Computed values

When the (112) surface of tetragonal CaPdHg5 (space group P4/mmm) is calculated with r2SCAN, the work function Φ is 3.79 eV. We ran the study of a defect (r²SCAN, along one configuration coordinate) on an Au atom occupying an In lattice site (Au_In) in tetragonal InAlP2 (space group P-4m2) and found that its full width at half height of the defect luminescence band at 300 K is 0.21 eV and its defect Huang-Rhys factor S is 3.8. When Th3ScN (space group Pm-3m) is calculated with r2SCAN, the density is 9.81 g cm⁻³, the decomposition energy (negative if stable) is 201 meV atom⁻¹, the cohesive energy (E_coh) is 6.00 eV per atom and the Fermi-level density of states is 1.14 per eV per atom. When rhombohedral PbY2I2 (space group R-3m) is calculated with r²SCAN+rVV10, the mean atomic volume is 35.4 Å^3/atom. We ran r2SCAN on monoclinic ScHf4N (space group C2/c) and found that its mean atomic volume is 19.4 Å^3/atom. When an interstitial Cu atom (Cu_i) in orthorhombic Sr3PdAs2 (space group Pnma) is calculated with the study of a defect (r²SCAN+rVV10, against HSE06's band edges), the formation energy of the defect with the Fermi level at mid-gap, under growth conditions that favour it is 1.20 eV and the energy to form the interstitial from its elemental reservoir at a mid-gap Fermi level is 1.18 eV. We ran r2SCAN on an interstitial O atom (O_i) in hexagonal Zr5Al3N (space group P63/mcm) and found that its E_bind (single O interstitial) is 4.16 eV, its V(host + one O atom) − V(host) is 4.9 Å³ and its change in total cell magnetisation on addition of one oxygen atom is 0.00 μB. We ran r2SCAN on rhombohedral Li3CaMnN3 (space group R-3) and found that its bulk modulus K is 93 GPa. We ran r²SCAN+rVV10 on orthorhombic Sc7Ga2Te2 (space group Imm2) and found that its maximum magnetic moment on an individual atom is 0.32 μB, its net magnetization is 0.00 T, its modulus of the electron spin polarization P(EF) is 0.00 % and its magnetic energy difference ΔE = E_other − EFM (lowest-energy other order) is -5 meV per magnetic atom. When the (211) surface of B2 FeCo is calculated with r2SCAN, the work function Φ is 4.22 eV. We ran r²SCANh on LiCu15P16N32 (space group I-4) and found that its calculated band-gap energy is 3.00 eV. We ran r2SCAN on the (110) surface of cubic lanthanum aluminate and found that its γ_surf is 1.65 J/m^2. When orthorhombic MnB4 (manganese tetraboride) (space group Pnnm) (double counting: fixed, kelvin: 600) is calculated with r²SCAN+DMFT at 600 K with a fixed double counting, the magnetic-ion contribution to the states at the poorer edge of the DMFT gap (0 if there is no gap or a wide band sets it) is 0.00 %. When triclinic LuIn17Al6O36 (space group P1) is calculated with HSE06, the calculated Eg^SOC is 3.40 eV. When orthorhombic Cd2ZnS3 (space group Cmc21) is calculated with r²SCAN+rVV10, the minimum energy separation to the next conduction band for states near the CBM is 1.28 eV, the electron effective mass in the lightest direction is 0.17 mₑ, the heaviest principal electron mass is 0.18 mₑ, the energy of the lowest opposite-spin conduction state above the conduction band minimum is 0.00 eV, the vertical energy gap from the conduction band edge to the next band up is 1.36 eV and the minimum splitting between the top two valence bands near the VBM is 0.00 eV. We ran r2SCAN on NdPt2AlSi (space group P4/nmm) and found that its mean atomic volume is 18.3 Å^3/atom.